Simulation summary

r2SCAN run on trigonal B2NP (space group P3m1), +2% biaxial strain parallel to (10-10) (remark: without LO-TO splitting) finished: highest Γ-point phonon frequency = 927 1/cm
r2SCAN run on tetragonal Ga2CuAsS2 (space group I-4m2) finished: calculated smallest direct gap = 0.396 eV
r2SCAN+D3(BJ) run on tetragonal CuLiO (space group I4/mmm) finished: calculated smallest direct gap = 2.034 eV
r2SCAN run on tetragonal Al2CuRh (space group P4/mmm) finished: ħω_p,c = 5.344 eV, bulk resistivity × MFP, directional mean = 9.614 10⁻¹⁶ Ω m², ρλ perpendicular to the c-axis = 8.353 10⁻¹⁶ Ω m², ρλ along the c-axis = 13.77 10⁻¹⁶ Ω m², isotropic Poisson ratio (VRH) = 0.329, longitudinal wave velocity of the polycrystalline aggregate = 6.153 km/s
HISS run on In3GaSe4 (space group R3m), -1.5% biaxial strain in the (0001) plane finished: calculated smallest direct gap = 1.788 eV
PBEsol run on tetragonal ZnHfCd (space group I4mm) finished: N(E) within ~0.2 eV of EF = 0.536 states/eV per atom, mean Fermi speed = 5.487 10⁵ m/s, Hill-averaged shear modulus GH = 46.88 GPa, Hill-averaged Young's modulus = 121.7 GPa, C11 = 144.0 GPa, C12 = 85.17 GPa
LDA run on chalcopyrite GaLiSe2 finished: ω_max(Γ) of the simulation cell = 365.5 1/cm
HSE06 run on monoclinic InSbV2O8 (space group P2), in the unit cell of BiSbV2O8 finished: lowest zone-centre optic mode frequency (negative when imaginary) = -114.5 1/cm
PBEsol run on rhombohedral AuBa2Si (space group R3m) finished: ρλ along the c-axis = 41.18 10⁻¹⁶ Ω m², isotropic Poisson ratio (VRH) = 0.307
HSE06 run on hexagonal MoSe3 (space group P6322) (remark: doubtful: the cell's symmetry or starting geometry may have kept it from a lower structure; without LO-TO splitting) finished: highest Γ-point phonon frequency = 288 1/cm
WC run on tetragonal Ge2Si (space group I-4m2) finished: V/N = 22 Å^3/atom
BLYP run on orthorhombic Au5Pt (space group Cmmm) (remark: doubtful: it includes the strain energy of another functional's geometry) finished: enthalpy of formation = 0.1 eV per atom